ωB97X-D3(BJ) gives the gas-phase addition of H2 to WOF4 to form WH(OH)F4 a ΔS_rxn at 298 K and 1 bar of -100.7 J/(mol K) and a change in zero-point energy on reaction of 22.7 kJ mol⁻¹.
ωB97X-D3(BJ) predicts that the gas-phase abstraction Ir(MeCp)(chd) + CH3 → Ir(cyclo[CH2CHCHCHCHCH])(MeCp) + CH4 (chd: 1,3-cyclohexadiene) has a ΔS_rxn at 298 K and 1 bar of 0.2 J/(mol K) and a change in zero-point energy on reaction of 1.7 kJ mol⁻¹.
ωB97X-D3(BJ) predicts that the gas-phase ligand exchange WCl5 + SiH2I2 → WCl4I + SiH2ClI has a ΔS_rxn at 298 K and 1 bar of 10.7 J/(mol K) and a change in zero-point energy on reaction of 0.8 kJ mol⁻¹.
ωB97X-D3(BJ) gives the gas-phase formation of Al(HCOO)Cl2 and HCl from AlCl3 and HCOOH by protonolysis a ΔS_rxn at 298 K and 1 bar of -27.5 J/(mol K) and a change in zero-point energy on reaction of -9.4 kJ mol⁻¹.
ωB97X-D3(BJ) gives the gas-phase reaction MoCl5 + Si(OCH3)(OSiH3)3 → Mo(CH3O)Cl4 + SiCl(OSiH3)3 (second reactant: a molecular model of a methoxy group; surface modeled: silica) a ΔS_rxn at 298 K and 1 bar of 13.3 J/(mol K) and a change in zero-point energy on reaction of -1.5 kJ mol⁻¹.
ωB97X-D3(BJ) gives the oxidative addition of CH3CH2I to Rh(acac)(CO) to form Rh(C2H5)(acac)I(CO) in the gas phase (acac: acetylacetonate) a ΔS_rxn at 298 K and 1 bar of -184.4 J/(mol K) and a change in zero-point energy on reaction of 5.1 kJ mol⁻¹.
ωB97X-D3(BJ) predicts that the gas-phase reaction SiCl(CH3)3 + SiH(OSiH3)3 → SiH(CH3)3 + SiCl(OSiH3)3 (second reactant: a molecular model of a hydride; surface modeled: silica) has a ΔS_rxn at 298 K and 1 bar of 20.0 J/(mol K) and a change in zero-point energy on reaction of -2.4 kJ mol⁻¹.
ωB97X-D3(BJ) predicts that the gas-phase protolysis Rh(cod)Cp + HCl → Rh(cod)Cl + CpH (cod: 1,5-cyclooctadiene) has a ΔS_rxn at 298 K and 1 bar of 41.9 J/(mol K) and a change in zero-point energy on reaction of 8.0 kJ mol⁻¹.
ωB97X-D3(BJ) predicts that the gas-phase abstraction TiCl4 + H → TiCl3 + HCl has a ΔS_rxn at 298 K and 1 bar of 55.4 J/(mol K) and a change in zero-point energy on reaction of 12.3 kJ mol⁻¹.
ωB97X-D3(BJ) gives the gas-phase protolysis Ir(Me-amd)(CO)2 + N2H4 → Ir(NH2NH)(CO)2 + HMe-amd (HMe-amd: N,N'-dimethylacetamidine, Me-amd: N,N'-dimethylacetamidinate) a ΔS_rxn at 298 K and 1 bar of 8.1 J/(mol K) and a change in zero-point energy on reaction of 3.3 kJ mol⁻¹.
ωB97X-D3(BJ) predicts that the metathesis reaction TaCl5 + AlH(CH3)2 → TaHCl4 + Al(CH3)2Cl in the gas phase has a ΔS_rxn at 298 K and 1 bar of 14.7 J/(mol K) and a change in zero-point energy on reaction of 4.8 kJ mol⁻¹.
ωB97X-D3(BJ) gives the metathesis reaction Rh(CH2CHCH2)3 + AlCl3 → Rh(CH2CHCH2)2Cl + Al(CH2CHCH2)Cl2 in the gas phase a ΔS_rxn at 298 K and 1 bar of 46.7 J/(mol K) and a change in zero-point energy on reaction of -4.7 kJ mol⁻¹.
ωB97X-D3(BJ) gives the gas-phase ligand exchange GeCl4 + AlH3 → GeHCl3 + AlH2Cl a ΔS_rxn at 298 K and 1 bar of 27.2 J/(mol K) and a change in zero-point energy on reaction of 7.1 kJ mol⁻¹.
ωB97X-D3(BJ) predicts that the gas-phase protolysis MoO2Br2 + HCl → MoO2BrCl + HBr has a ΔS_rxn at 298 K and 1 bar of 7.5 J/(mol K) and a change in zero-point energy on reaction of -0.7 kJ mol⁻¹.
ωB97X-D3(BJ) predicts that the gas-phase reaction MoOCl4 + SiF(OH)(OSiH3)2 → Mo(OSiF(OSiH3)2)(OH)Cl4 (second reactant: a molecular model of a silanol beside a fluoride; surface modeled: silica) has a ΔS_rxn at 298 K and 1 bar of -208.2 J/(mol K) and a change in zero-point energy on reaction of 5.6 kJ mol⁻¹.
ωB97X-D3(BJ) gives the gas-phase reaction Si(CH3)3(OCH3) + SiH(OSiH3)3 → Si(CH3)3(Si(OSiH3)3) + CH3OH (second reactant: a molecular model of a hydride; surface modeled: silica) a ΔS_rxn at 298 K and 1 bar of -6.6 J/(mol K) and a change in zero-point energy on reaction of 2.4 kJ mol⁻¹.